DFT results

* bare monoclinic-phase HfO2 (001) substrate, surface Hf atom (bonded to 6 O and H; 1.0 Å below the adsorbate-free surface's top heavy atom) beside reacted Si2H6 (split into H5Si2 (on Hf and O) and H (on Hf)), coverage 0.95 per nm²: PBEsol ΔSCF on r2SCAN+rVV10 geometries (remark: its lab check passed, but had no case like this; the surface is metastable, as it has a lower form; other products may be lower; less sure for a transition metal in a compound) core-level Hf 4f7/2 binding-energy shift (relative to the substrate's own line) -0.23 eV
* (111) surface of TiN with a full oxygen overlayer where the next nitrogen layer would lie and hydrogen on every third oxygen atom, surface O atom (bonded to 3 Ti; accepting an H bond from N; 0.1 Å below the adsorbate-free surface's top heavy atom; one of 3 alike) beside reacted Hf(NEtMe)4 (turned into C12H35HfN4 (with H3 from the slab, on O)), coverage 0.62 per nm²: PBEsol ΔSCF on r2SCAN+rVV10 geometries (remark: its lab check passed, but had no case like this; an idealized termination; other products may be lower; the hole is probably overscreened in this small cell) core-level O 1s binding energy (from the Fermi level, calibrated to one measured line) 530.53 eV
* O vacancy with added NH near the a-HfO2/a-InGaZn4O7 interface, 0.6 Å into the amorphous InGaZn4O7 from interface 1: HSE (remark: one site in one model; the passivant doesn't stay bonded at the defect) net spin moment (charge state +5) 1 μB, largest Hirshfeld spin of one atom, on N (charge state +5) 0.51 μB
* Ni(iPr-dad)2 adsorbed on Al-terminated Ni2Al3(10-11), iPr-dad: 1,4-diisopropyl-1,4-diazabutadiene: optB88-vdW//rev-vdW-DF2 (remark: the same calculation in rev-vdW-DF2 missed its lab check on binding energies) harmonic free energy of adsorption at 10 Pa (200 °C) -1.25 eV, harmonic free energy of adsorption at 10 Pa (300 °C) -0.94 eV, harmonic free energy of adsorption at 10 Pa (400 °C) -0.63 eV
* rhombohedral lanthanum aluminum oxide, Mg–Si defect pair (MgAl–SiAl), in its lowest form at each charge: HSE (remark: rough, as the host's stress is far from linear; not checked against measurements) lowest principal value of the elastic dipole (positive if it expands the crystal) (charge 0) 2.3 eV, middle principal value of the elastic dipole (positive if it expands the crystal) (charge 0) 2.6 eV, highest principal value of the elastic dipole (positive if it expands the crystal) (charge 0) 3.7 eV
* Ru(EtCp) adsorbed on Ru(10-15) precovered with 11.8 O per nm², 1.35 nm² cell: optB88-vdW//rev-vdW-DF2 (remark: the same calculation in rev-vdW-DF2 missed its lab check on clean surfaces; the search may have missed a lower arrangement of the layer) formation energy (against Ru(s), CH4(g) and H2(g)) 5.75 eV
* aluminium nitride (AlN), Ni substitutional on Al (NiAl), charge 0, spin 3/2, about C3v symmetry, nucleus: N with 4 Al at 1.89 to 1.90 Å, 4.78 Å from the atom with the most spin, mean of 9 alike: HSE isotropic ¹⁴N hyperfine coupling a 0.44 MHz, axial ¹⁴N hyperfine coupling b (A∥ = a + 2b) 0.20 MHz, quadrupole coupling eQVzz/h of ¹⁴N -0.02 MHz, net spin on the atom (in its Voronoi cell) 0.008 electrons, net s spin on the atom (in its PAW sphere) 0.001 electrons, net p spin on the atom (in its PAW sphere) 0.006 electrons
* a 2-atom Zn cluster on Rh(111), lowest heaped or upright form: GGA-PBEsol shortest Zn-Zn distance within the cluster 2.46 Å, shortest distance to a surface Rh atom 2.50 Å, net Bader charge on the cluster 0.45 e, net Hirshfeld spin moment on the cluster 0.0 μB, adhesion energy against the free cluster frozen in this shape (positive if bound) 2.66 eV
* interstitial Pt in amorphous Si3N4, charge -1, mean over cells' lowest sites: r²SCAN (remark: a learned potential made the glass; the guest binds to a flaw of the glass in some cells; charge or spin leaves the guest in some cells) Bader charge of Pt -0.61 e, net spin moment 1 μB
* isolated Ti adatom at the B-type step (triangular microfacet) on Ir(111): transition-state theory on RPBE with r2SCAN+rVV10's prefactor (remark: the same calculation in r2SCAN+rVV10 missed its lab check on barriers) rate per path of descending the step by a hop (25 °C) 200 s⁻¹, rate per path of descending the step by a hop (100 °C) 23000 s⁻¹, rate per path of descending the step by a hop (250 °C) 4.9e+06 s⁻¹, rate per path of descending the step by a hop (400 °C) 9.7e+07 s⁻¹
* AlAs (110) surface, otherwise clean, reaction H2(g) + CH3* → H* + CH4(g) (exchange with a surface group; the molecule's H atom bonds to the surface group's C atom, and the rest of the molecule stays on the surface) at a surface Al atom, a neighbouring As bears H, 1.36 nm² cell: RPBE//r2SCAN+rVV10 (remark: not checked against measurements) adsorption energy before reaction (negative if bound) 0.07 eV, reaction energy (from the separated reactants to the separated products) -0.08 eV, reaction energy (from the separated reactants to the adsorbed products, before desorption) 0.08 eV, desorption energy of the gaseous product -0.15 eV
* Si0.5Ge0.5(100)-(2×1) with one Cl per dimer atom, etch step (*GeCl)(*Si)2SiCl + H(g) → (*Si)2SiHCl + *GeCl• (H• breaking the Si-Ge dimer bond, from the Si side), at a site where one Si atom starts bonded to Cl at 2.05, Si at 2.35, Si at 2.36, Ge at 2.47 Å, 1.22 nm² cell: HSE06-D3(BJ)//r2SCAN+rVV10 with a ωB97M-V cluster correction (remark: not checked against measurements; one random arrangement of the alloy) reaction energy (from the separated reactants to the product) -1.57 eV
* diamond(100)-2×1, clean, symmetric-dimer model, N atom (in C8H23HfN4; bonded to 2 C and Hf; N-C 1.45 to 1.46 Å, N-Hf 2.07 Å; one of 2 alike) of reacted Hf(NMe2)4 (split into C8H23HfN4 (on C) and H (on C)), coverage 0.99 per nm²: PBEsol ΔSCF on r2SCAN+rVV10 geometries (remark: not checked against measurements; other products may be lower) core-level N 1s binding-energy shift (relative to N bonded to 2 C and Hf in gaseous Hf(NMe2)4) -0.24 eV
* amorphous In-Ga-Zn oxide (In:Ga:Zn = 1:3:6), O atom (bonded to 1 In, 1 Ga and 1 Zn; 2.70 Å from the defect) at interstitial H (charge -1; as H on metal; nearest metals Zn at 1.7 Å, Ga at 1.9 Å, Ga at 2.8 Å, In at 2.8 Å and Zn at 2.9 Å): r²SCAN (remark: not checked against measurements; a learned potential made the glass; usually not the lowest form at this charge; without the cell's charged background, about 0.2 eV higher per unit of positive charge; with the core hole its sign may differ) initial-state O 1s binding-energy shift (relative to its element's mean in the defect-free film) -0.21 eV, initial-state O 1s binding-energy shift (relative to the same atom without the defect) 0.06 eV
* an O vacancy near the interface of SiO2 on Si(110), 5.1 Å into the amorphous SiO2 from interface 1, at a site bonded to 2 Si: HISS (remark: one site in one model; shallow levels aren't counted) stable charge across the gap of Si 0.00 e
* cubic carborundum (SiC) (F-43m), F_i at the 90° Si-core Shockley partial, Burgers vector 1/6⟨112⟩, line along ⟨110⟩, glide plane (111), core structure: glide set, with the double-period reconstruction, one defect per 12.3 Å of line: r²SCAN distance from F to its nearest atom (at the core, charge +1) 1.63 Å, Löwdin charge of F (at the core, charge +1) -0.40 e, distance of its best site from the core's centre (charge +1) 1.1 Å, excess Voronoi volume of its best site in the clean core (charge +1) 6.3 %
* P42/nmc tetragonal ZrO2, Ga on 12.5% of cation sites, compensating O vacancies on 3.12% of O sites, clamped to the polar phase's (111) plane at 0% biaxial strain, in its own lowest orientation, one quasi-random Zr28Ga4O62 cell: r2SCAN+rVV10 (remark: the tetragonal cell is distorted, and is tetragonal only on average) volume per cation site 33.52 Å³, mean in-plane stress (positive if tensile) 1.8 GPa
* amorphous Hf2Si2O5N2, reaction Hf-N + H2 → Hf-H + H-N of one molecule with one Hf-N bond, lowest found in a search over such bonds: PBE0-D3(BJ) on r2SCAN+rVV10 geometries (remark: the same calculation in r2SCAN+rVV10 missed its lab check on reaction energies; a learned potential made the glass; the search is unsure in glasses with a metal; the attacked bond doesn't fully break) reaction energy (from the free gas and the empty glass, negative if favourable) -0.71 eV
* reaction of SnCl2F2 with HF to form SnClF3 and HCl in the gas phase: r2SCAN-D4//ωB97X-D3(BJ) (remark: the same calculation in ωB97M-V missed its lab check on activation energies; the saddle lies below the separated products) activation enthalpy at 298 K (from separated reactants, singlet path) 28.6 kJ/mol
* formation of Sn(CH2)(CH3)3 and OH from Sn(CH3)4 and a free O atom via gas-phase abstraction: transition-state theory with Eckart tunneling on PBE0-D3(BJ)//ωB97X-D3(BJ) log10 of the rate constant in cm³ molecule⁻¹ s⁻¹ (100 °C, high-pressure limit) -11.4, log10 of the rate constant in cm³ molecule⁻¹ s⁻¹ (200 °C, high-pressure limit) -11.3, log10 of the rate constant in cm³ molecule⁻¹ s⁻¹ (300 °C, high-pressure limit) -11.2, log10 of the rate constant in cm³ molecule⁻¹ s⁻¹ (400 °C, high-pressure limit) -11.2
* the aqueous cleavage of the Zr-N bond of ZrF3-NH2 (a cluster model of the oxidised surface of a nitride of Zr) by OH⁻, 3 further explicit waters, etchant at 1 mol/L, hydrolysis: ωB97M-V/SMD//B3LYP-D4 (remark: this method missed its lab check; includes the metal's uptake of water; the metal may hold too few waters) electronic energy of the reactant complex relative to the separated reactants -263.0 kJ/mol, electronic energy of the transition state relative to the separated reactants (Zr-N breaks) -219.0 kJ/mol, electronic energy of the product complex relative to the separated reactants -255.5 kJ/mol
* cubic cobalt monosilicide (CoSi) (P213), B20 structure, in shear on (001) along [010], other stresses relaxed: GGA-PBEsol true shear stress (at 1.4% shear strain) 1.82 GPa, true shear stress (at 3.5% shear strain) 4.51 GPa, true shear stress (at 7% shear strain) 8.77 GPa, true shear stress (at 10.5% shear strain) 12.4 GPa, true shear stress (at 14% shear strain) 15.2 GPa, true shear stress (at 15.8% shear strain) 15.9 GPa
* amorphous ternary oxide containing indium and zinc in a mole ratio of 1 to 5, O atom (bonded to 4 Zn; 3.23 Å from the defect) at interstitial H (charge +1; as a hydroxyl; nearest metals Zn at 2.2 Å, Zn at 2.3 Å, Zn at 2.5 Å, Zn at 2.8 Å and Zn at 2.9 Å): LAK on r2SCAN geometries (remark: such values missed their lab check; a learned potential made the glass) quadrupole coupling C_Q of ¹⁷O -1.63 MHz
* cubic tantalum metal (Ta) (Im-3m), random distribution of Ar on the Ta sublattice, 3.0 per 100 lattice sites: GGA-PBEsol (remark: many defects may have changed form on relaxing) density 16.6 g/cm³, volume change from the perfect crystal with as many sites (uncertain by 0.5 points or more) 0.7 %
* fluorine adatom on Si-terminated TaSi2(10-12) bearing 15.7 preadsorbed fluorine atoms per square nanometre, 1.53 nm² cell: rev-vdW-DF2 (remark: the surface itself rearranges; the layer rearranges into a higher form than its reference, and a lower one may exist; the layer has a lower arrangement that the search missed; the search may have missed a lower arrangement of the layer; may include a further rebuilding of the surface) net Bader charge on the adsorbate -0.84 e, work function change on adsorption -0.29 eV, highest harmonic wavenumber of the adsorbate 686 cm-1
* β-gallia (C2/m), Ca–Ge defect pair (CaGa–GeGa), charge +1, spin 1/2, on the Ga site with 4 O at a mean 1.84 Å and the Ga site with 6 O at a mean 2.00 Å, about C1 symmetry, nucleus: Ga with 4 O at 1.81 to 1.91 Å, 1.91 Å from the atom with the most spin: r2SCAN on HSE06 geometries (remark: the isotropic part lacks core polarization; in a test radical the isotropic part was over 25% off the all-electron value) isotropic ⁶⁹Ga hyperfine coupling a -75.1 MHz, axial ⁶⁹Ga hyperfine coupling b (A∥ = a + 2b) 1.40 MHz
* Nb-for-Zr substitution in amorphous Zr41Si11N48, mean over sites: PBEsol on r2SCAN geometries (remark: not checked against measurements; a learned potential made the glass) substitution energy (against bulk Nb and bulk Zr) 1.18 eV
* amorphous In-Ga oxide (In:Ga = 1:5), O atom (bonded to 1 In and 2 Ga; 3.16 Å from the defect) at interstitial H (charge +1; as a hydroxyl; nearest metals Ga at 2.4 Å, Ga at 2.5 Å, Ga at 2.6 Å, Ga at 2.8 Å and Ga at 3.1 Å): r²SCAN (remark: not checked against measurements; a learned potential made the glass; includes a lasting rearrangement of the glass; without the cell's charged background, about 0.2 eV higher per unit of positive charge; with the core hole its sign may differ) initial-state O 1s binding-energy shift (relative to its element's mean in the defect-free film) -0.43 eV, initial-state O 1s binding-energy shift (relative to the same atom without the defect) -0.37 eV
* bare monoclinic-phase ZrO2 (-111) substrate, N atom (bonded to H, N and C) of intact adsorbed benzotriazole, coverage 0.75 per nm²: r2SCAN+rVV10 bond length N-H 1.01 Å, bond length N-N 1.32 Å, bond length N-C 1.36 Å, height above the adsorbate-free surface's top heavy atom 1.9 Å
* SiH3CH3* on Si-terminated C54-TiSi2(111) with 10.3 preadsorbed CH3* per nm², 1.36 nm² cell: r2SCAN+rVV10//rev-vdW-DF2 (remark: the same calculation in rev-vdW-DF2 missed its lab check on clean surfaces; the surface itself rearranges; the layer rearranges into a lower form than its reference; the layer has a lower arrangement that the search missed; may include a further rebuilding of the surface; it binds differently on the clean surface) change in adsorption energy from the clean surface (positive if weaker) 0.20 eV
* reaction Ni(acac)* + H* → Ni* + Hacac* on Ni/Si-terminated NiSi(010) (axes b < a < c), Hacac: acetylacetone (enol), acac: acetylacetonate: r2SCAN+rVV10//rev-vdW-DF2 (remark: the same calculation in rev-vdW-DF2 missed its lab check; the saddle is only one stage's, and another may be higher; DFT didn't follow the whole path) activation barrier from the separately adsorbed reactants 1.51 eV
* near-interface arsenic vacancy in the HfO2/Ga-terminated GaAs(001) stack, 1.8 Å into the GaAs from interface 1, the upper cation-terminated (001) face of GaAs against HfO2, at a site bonded to 4 Ga: HSE (remark: one site in one model; this method missed its lab check) transition level above valence band of GaAs (+3/+1) 0.05 eV, transition level below conduction band of GaAs (+3/+1) 1.20 eV, transition level above valence band of amorphous HfO2 (+3/+1) 2.22 eV, transition level below conduction band of amorphous HfO2 (+3/+1) 3.33 eV, transition level above valence band of GaAs (+1/0) 0.88 eV, transition level below conduction band of GaAs (+1/0) 0.37 eV